DFT results

- Pb3Ti2SnO9 (space group Cm, No. 8), -3% uniaxial deformation along [001], cell otherwise fixed: MACE-MPA-0 (machine-learned potential) energy relative to the unstrained cell 5.534 meV/atom, uniaxial stress, positive in tension -4.236 GPa
- ordered In0.75Ga0.25P (space group R3m, No. 160), +2% uniaxial deformation along [0001], cell otherwise fixed: PET-OMat-S (machine-learned potential) energy relative to the unstrained cell 3.856 meV/atom, uniaxial stress, positive in tension 2.428 GPa
- TiSnSe4, ultrathin sheet, +0.8% in-plane biaxial strain: PET-MAD-S 1.6 (machine-learned potential) energy relative to the unstrained cell 1.200 meV/atom, mean in-plane stress, positive in tension 0.595 N/m
- ordered Hf0.5Zr0.5O2 (space group Cmmm, No. 65), -1.6% strain applied along the [001] axis: DFT-PBEsol energy relative to the unstrained cell 3.945 meV/atom, uniaxial stress, positive in tension -6.176 GPa
- carbon (C), ultrathin sheet, +1.2% in-plane biaxial strain: DFT-PBEsol energy relative to the unstrained cell 9.482 meV/atom, mean in-plane stress, positive in tension 4.777 N/m
- AlGaAs2 (space group P-4m2), +1.6% biaxial strain in the (001) plane, other dimensions held: PET-OMat-S (machine-learned potential) energy relative to the unstrained cell 5.288 meV/atom, mean in-plane stress, positive in tension 2.166 GPa
- Li8ZrO6 (space group R-3, No. 148), applied [11-20]–[1-100] shear of +5.4%: rigid-ion Morse (force field) energy relative to the unstrained cell 3.539 meV/atom, shear stress 2.281 GPa
- ordered Hf0.5Ti0.5N (space group P-6m2, No. 187), ε_biax = -3% in the (10-10) plane, all other strains zero: CHGNet 0.3.0 (machine-learned potential) energy relative to the unstrained cell 37.71 meV/atom, mean in-plane stress, positive in tension -19.41 GPa
- Sn2GeSiO8 (space group Cmmm, No. 65), -1% strain applied along the [010] axis: rigid-ion Morse (force field) energy relative to the unstrained cell 1.547 meV/atom, uniaxial stress, positive in tension -4.932 GPa
- rubidium bromide (RbBr) (space group Pm-3m, No. 221), -2% (001) biaxial strain: optB88-vdW energy relative to the unstrained cell 4.052 meV/atom, mean in-plane stress, positive in tension -0.950 GPa
- AlInGa2Zn2O8 (space group Pm, No. 6), -1.5% uniaxial deformation along [100], cell otherwise fixed: PET-OMat-S (machine-learned potential) energy relative to the unstrained cell 2.169 meV/atom, uniaxial stress, positive in tension -4.119 GPa
- trihafnium tetranitride (Hf3N4) (space group I-43d, No. 220), +1.6% (001) biaxial strain: SevenNet-l3i5 (machine-learned potential) energy relative to the unstrained cell 2.327 meV/atom, mean in-plane stress, positive in tension 1.583 GPa